SnSi4C in P3m1, +1.6% biaxial strain in the (0001) plane, other dimensions held | LDA | DOS within ~0.2 eV of E_F 0.154 states/eV per atom
Ti2Cl3I3 in Amm2, -0.5% uniaxial strain along [100] | PBE+D3(BJ) (remark: doubtful) | DOS within ~0.2 eV of E_F 0.570 states/eV per atom | spin polarization near E_F 50.12 %